Computed values

formula	space group	theory	remark	magnetic moment per atom [μ_B/atom]
Rb3BrF	P3m1	optB86b-vdW	-	0.00
Zr6BePb2	P-62m, No. 189	DFT-PBE	-	0.00
LiBiSe2	R-3m	DFT (r2SCAN)	-	0.00
CsMg4SnSb2	P4/mmm, No. 123	DFT (r2SCAN)	-	0.00
TbNi2CuSi6	P4/nmm, No. 129	DFT (r2SCAN)	4f moments left out	0.00
Li2LaSb	Fm-3m, No. 225	DFT-PBE	-	0.00
Y3Zn4Te	R-3m, No. 166	DFT (r2SCAN)	-	0.00
Na4CaBi2	R3m, No. 160	r2SCAN+rVV10	-	0.00
YIn2	P6/mmm, No. 191	DFT (r2SCAN)	-	0.00
CsSrAs	P4/nmm	r2SCAN+rVV10	-	0.00
fluorite-type PtSn2	Fm-3m	DFT (r2SCAN)	-	0.00
Li2CeP2	P-3m1, No. 164	r2SCAN+rVV10	-	0.00
PdCd2	Pnma	DFT (r2SCAN)	-	0.00
Li7Pb5	P4/mmm, No. 123	DFT (r2SCAN)	-	0.00
TlVO2F2	Ama2, No. 40	DFT (r2SCAN)	-	0.00
ZrGeSb	P4/nmm, No. 129	DFT (r2SCAN)	-	0.00
YbGa3	P63/mmc, No. 194	DFT (r2SCAN)	-	0.00
ordered K0.5Na0.5CuF3	P2/m, No. 10	DFT (r2SCAN)	-	0.00
Ba3GeS4	Cm	DFT (r2SCAN)	-	0.00
PaGa3	Pm-3m, No. 221	DFT (r2SCAN)	-	0.00
Hf5Si3N	I4/mcm, No. 140	r2SCAN+rVV10	-	0.00
ζ-vanadium pentoxide	-	DFT (r2SCAN)	-	0.00
chalcopyrite copper gallium sulfide	-	r2SCANh	-	0.00
Pd2CuGa	I4/mmm, No. 139	DFT-PBEsol	-	0.00
BiSbO3	P21/c, No. 14	DFT (r2SCAN)	-	0.00
KNa2Sb	Fm-3m, No. 225	r2SCAN+rVV10	-	0.00
Rb2Cr3Se4	Cm, No. 8	DFT (r2SCAN)	the magnetic order is undecided	0.00
Ce6LuGa	Fm-3m, No. 225	DFT-PBEsol	-	0.00
Cd2WS4Br2	Cm, No. 8	r2SCAN+rVV10	-	0.00
Na7P5O16	P1, No. 1	r2SCAN+rVV10	-	0.00
calcium hexafluorotitanate	R-3, No. 148	DFT (r2SCAN)	-	0.00
Li2Zn2Ga3P5	I-4m2, No. 119	r2SCAN+rVV10	-	0.00